Simulation summary

We ran rev-vdW-DF2//r2SCAN+rVV10 on the reaction 1/2 O2(g) → O(surface) on TiN (100) surface, bare before adsorption, with 1.4 × 10¹⁴ O atoms/cm² adsorbed (0.71 nm² cell) (remark: not checked against measurements; a rebuilt layer, which a real surface needn't reach) and found that its mean reaction energy (from zero up to this coverage) is -3.02 eV. When the reaction N(surface) + 3/2 F2(g) → 3 F(surface) + 1/2 N2(g) on rearranged form of amorphous Si3N4 with F and NH, after replacing 3.4 N per nm² by 3 F each (1.16 nm² cell) is calculated with rev-vdW-DF2//r2SCAN+rVV10 (remark: not checked against measurements; a rebuilt layer, which a real surface needn't reach; its edge-sharing tetrahedra may be unusually reactive; one patch of a glass that a learned potential made), the mean reaction energy (from zero up to this coverage) is -10.83 eV. When the reaction HCl(g) → Cl(surface) + 1/2 H2(g) on GaAs (110) surface, bare before adsorption, with 4.4 × 10¹⁴ Cl atoms/cm² adsorbed (1.35 nm² cell) is calculated with HSE06//r2SCAN+rVV10 (remark: r2SCAN+rVV10 missed its lab check on metals; a rebuilt layer, which a real surface needn't reach), the mean reaction energy (from zero up to this coverage) is -0.72 eV. We ran RPBE//r2SCAN+rVV10 on the reaction 1/2 F2(g) → F(surface) on F adsorbed on clean W(110), coverage 7.1 nm⁻² (0.85 nm² cell) (remark: r2SCAN+rVV10 missed its lab check) and found that its mean reaction energy (from zero up to this coverage) is -3.55 eV and its mean reaction energy (from 4.7 per nm² up to this coverage) is -3.65 eV. When the reaction HCl(g) → HCl(surface, split or whole) on hydroxylated rutile SnO2(110), with 4.7 terminal OH and 4.7 bridging OH per nm², after adsorbing 4.7 HCl per nm² (1.29 nm² cell) is calculated with RPBE//r2SCAN+rVV10 (remark: not checked against measurements; sensitive to the slab's thickness), the mean reaction energy (from zero up to this coverage) is -0.60 eV and the mean reaction energy (from 3.1 per nm² up to this coverage) is -0.55 eV. We ran rev-vdW-DF2//r2SCAN+rVV10 on the reaction 1/2 Br2(g) → Br(surface) on Br adsorbed on clean Cu(110), coverage 16.7 nm⁻² (0.72 nm² cell) (remark: r2SCAN+rVV10 missed its lab check; a rebuilt layer, which a real surface needn't reach) and found that its mean reaction energy (from zero up to this coverage) is -1.25 eV and its mean reaction energy (from 11.2 per nm² up to this coverage) is -0.78 eV. When the reaction HF(g) → F(surface) + 1/2 H2(g) on F adsorbed on clean Mo(110), coverage 1.2 nm⁻² (0.84 nm² cell) is calculated with RPBE//r2SCAN+rVV10 (remark: r2SCAN+rVV10 missed its lab check), the mean reaction energy (from zero up to this coverage) is -0.93 eV. When the reaction H(surface) + HBr(g) → Br(surface) + H2(g) on partially Br-substituted Si(111):H (one H per top Si atom, 7.8 H nm⁻² exchanged for Br) (1.15 nm² cell) is calculated with rev-vdW-DF2//r2SCAN+rVV10 (remark: r2SCAN+rVV10 missed its lab check on metals), the mean reaction energy (from zero up to this coverage) is -0.83 eV and the mean reaction energy (from 5.2 per nm² up to this coverage) is -0.72 eV. When the reaction F(g) → F(surface) on initially bare diamond(100), with symmetric dimers (2×1), after adsorbing 4.0 F per nm² (1.01 nm² cell) is calculated with HSE06//r2SCAN+rVV10 (remark: r2SCAN+rVV10 missed its lab check on metals; r2SCAN+rVV10's magnetism here may be an artefact), the mean reaction energy (from zero up to this coverage) is -4.70 eV. We ran rev-vdW-DF2//r2SCAN+rVV10 on the reaction H2S(g) → S(surface) + H2(g) on S adsorbed on clean Ir(111), coverage 3.9 nm⁻² (0.76 nm² cell) (remark: r2SCAN+rVV10 missed its lab check) and found that its mean reaction energy (from zero up to this coverage) is -2.27 eV. We ran RPBE//r2SCAN+rVV10 on the reaction O(surface) + 2 HF(g) → 2 F(surface) + H2O(g) on rearranged, initially bare β-Ga$_2$O$_3$(010) with 5.1 O/nm² each replaced by 2 F (1.37 nm² cell) (remark: not checked against measurements; a rebuilt layer, which a real surface needn't reach) and found that its mean reaction energy (from zero up to this coverage) is -1.32 eV and its mean reaction energy (from 2.9 per nm² up to this coverage) is -1.62 eV. When the reaction Br(g) → Br(surface) on RuAl (110) surface, bare before adsorption, with 12.0 × 10¹⁴ Br atoms/cm² adsorbed (1.00 nm² cell) is calculated with r2SCAN+rVV10 (remark: this method missed its lab check; a rebuilt layer, which a real surface needn't reach; r2SCAN+rVV10's magnetism here may be an artefact), the mean reaction energy (from zero up to this coverage) is -2.98 eV.